Compound & Symmetry & System & Theory & Remark & Result \\
\hline
cobalt platinum germanide Co$_6$PtGe$_4$ & P3m1 & - & r2SCAN meta-GGA & - & net magnetization 0.60 μ_B/atom \\
cobalt phosphoselenide (CoPSe) & P2$_1$/c & P = 12 GPa & HSE06 hybrid DFT & - & calculated E$_{gap}$ 0.93 eV \\
Ir2Pt7 & P-31m & - & HSE06 hybrid DFT & - & V/N 14.9 Å³/atom \\
Rb2Hg3Ti2S8 & P-1 & - & r2SCAN meta-GGA & - & V/N 27.9 Å³/atom \\
lithium lanthanum iron oxide LiLa$_2$FeO$_6$ & R$\bar{3}$ & biaxially strained by -2% in the (11$\bar{2}$0) plane & r2SCAN+rVV10 & not the ground state & V/N 10.8 Å³/atom \\
silicon(IV) selenide (SiSe$_2$) & Ibam & P = 6 GPa & LAK & - & median energy of optical transitions 6.575 eV \\
Sc$_3$P$_2$Bi & P6$_3$/mmc & ε_[0001] = -1.5%, uniaxial & DFT (PBEsol) & - & calculated E$_{gap}$ 0.00 eV \\
francium potassium niobium oxide FrK$_2$NbO$_4$ & I$\bar{4}$2m & - & r2SCAN meta-GGA & - & formation energy from the elements -2.37 eV per atom \\
MgO$_6$Sr$_2$U & Fm$\bar{3}$m, no. 225 & - & HSE06 hybrid DFT & - & V/N 13.8 Å³/atom \\
intermetallic Ir$_3$CuAl$_3$ & R3m & biaxially strained by -1.2% in the (10$\bar{1}$0) plane & r2SCAN meta-GGA & - & c-axis lattice parameter 43.77 angstrom; D$_{calc}$ 12.33 g cm⁻³; mean distance to the closest neighbouring atom 2.566 angstrom; smallest first-neighbour distance of aluminum 2.525 angstrom; longest Al bond length in the first coordination shell 2.787 angstrom; ε$_⊥$ (normal to the (10$\bar{1}$0) plane) 0.824 % \\
magnesium zinc selenide MgZnSe$_2$ & P3m1 & - & r2SCAN meta-GGA & - & harmonic mean of the directional hole effective masses 0.425 m_0 \\
Sr$_4$Sb$_2$O & I4mm & - & DFT (PBEsol) & - & harmonic mean of the directional hole effective masses 0.263 m_0; Voigt–Reuss–Hill shear modulus 27.06 GPa; Hill-averaged Young's modulus 66.90 GPa; C$_{11}$ 92.92 GPa; C$_{12}$ 21.63 GPa \\
intermetallic Sc$_5$Ag$_4$Zn & P4/mmm & ε_[110] = -1.5%, uniaxial & HSE06 hybrid DFT & - & calculated E$_{gap}$ 0.00 eV \\
tetrafluoromethane phase II & - & P = 8 GPa & r2SCAN0 & - & calculated minimum vertical band gap 14.44 eV \\
calcium lanthanum indium sulfide Ca$_2$LaInS$_4$ & P2/m & biaxially strained by +2.4% in the (001) plane, cell otherwise fixed & HSE06 hybrid DFT & - & calculated E$_{gap}$ 0.70 eV \\
HfPd9Si2 & P4/mmm & - & r2SCAN meta-GGA & - & formation energy from the elements -0.55 eV per atom \\
C$_6$H$_4$BrNO$_3$ & P2$_1$/c & - & rVV10 & doubtful & effective mass of electrons 2.33 m_0 \\
lanthanum scandium aluminum oxide LaScAl$_2$O$_6$ & P$\bar{3}$m1 & - & PBE0 & - & photon energy at which the absorption coefficient reaches 10 μm⁻¹ 6.283 eV; optical reflectivity at a wavelength of 589 nm 9.197 %; optical constant n at 589 nm 1.871; imaginary part of the refractive index at 589 nm 0.000; optical constant n at 193 nm 2.298; imaginary part of the refractive index at 193 nm 0.207 \\
tantalum iridium phosphide Ta$_4$Ir$_5$P$_5$ & I$\bar{4}$ & P = 6 GPa & HSE06 hybrid DFT & - & V/N 17.2 Å³/atom \\
ruthenium iron zinc carbide RuFe$_2$ZnC & P4/mmm & - & MACE-MPA-0 (machine-learned potential) & without LO-TO splitting & highest-frequency Γ mode without LO–TO splitting 542 1/cm \\
intermetallic MgGa & C2/m & +1.6% axial strain along [001] at fixed cross-section & DFT-LDA & - & average DOS within approximately ±0.2 eV of the Fermi level 0.392 states/eV per atom; average Fermi velocity 10.41 10⁵ m/s \\
intermetallic Ag$_7$Al & Fmmm & +1.5% shear deformation between [010] and [100] & GFN1-xTB (tight binding) & - & energy relative to the unstrained structure 0.447 meV/atom; shear component of the stress tensor 0.491 GPa \\
BeNi2Si & P4/mmm & - & vdW-DF2 & - & average DOS within approximately ±0.2 eV of the Fermi level 0.480 states/eV per atom; average Fermi velocity 5.960 10⁵ m/s; Voigt–Reuss–Hill shear modulus 38.48 GPa; Hill-averaged Young's modulus 106.6 GPa; C$_{11}$ 164.6 GPa; C$_{12}$ 154.8 GPa \\
copper cobalt tin sulfide CuCoSnS$_4$ & Imma & - & PET-OMat-S (machine-learned potential) & - & Voigt–Reuss–Hill shear modulus 42.83 GPa; Hill-averaged Young's modulus 110.1 GPa; Poisson's ratio from the Hill-averaged bulk and shear moduli 0.285; longitudinal sound speed in the polycrystalline material 5.433 km s⁻¹; polycrystalline shear wave velocity 2.977 km s⁻¹; θ$_D$ from elastic constants 376.1 K \\
intermetallic Ti$_2$InAl & P4/mmm & biaxially strained by -0.8% in the (100) plane & MACE-MPA-0 (machine-learned potential) & - & energy relative to the unstrained structure 1.572 meV/atom; mean in-plane stress σ$_∥$ (positive = tensile) -1.813 GPa \\
TiBr$_2$I$_2$ & Cmmm & +1.8% shear deformation between [001] and [100] & vdW-DF2 & doubtful: the gap is so narrow that the bands may be inverted & harmonic mean of the directional hole effective masses 1.675 m_0 \\
Hg$_2$Cd$_2$S$_3$Te & P4mm & - & PET-OMat-S (machine-learned potential) & - & V/N 25.1 Å³/atom \\
intermetallic VSn & P2$_1$3 & with the lattice vectors of VGe & r2SCAN+SOC & - & average DOS within approximately ±0.2 eV of the Fermi level 0.487 states/eV per atom \\
molybdenum vanadium telluride MoVTe$_4$ & P$\bar{3}$m1 & biaxially strained by -1% in the (0001) plane & SCAN+rVV10 & - & largest local spin magnetic moment μ$_{spin}$ 1.257 μB \\
3R-ScCuO$_2$ & - & - & r2SCAN-L & - & effective mass of electrons 0.73 m_0 \\
hafnium zirconium oxide Hf$_3$ZrO$_8$ & P$\bar{4}$m2 & biaxially strained by -3% in the (110) plane & optB88-vdW & - & energy relative to the unstrained structure 29.78 meV/atom; mean in-plane stress σ$_∥$ (positive = tensile) -15.04 GPa \\
lanthanum lithium cadmium arsenide LaLiCdAs$_2$ & P3m1 & biaxially strained by -1.5% in the (0001) plane & DFT-LDA & - & effective mass of electrons 0.40 m_0 \\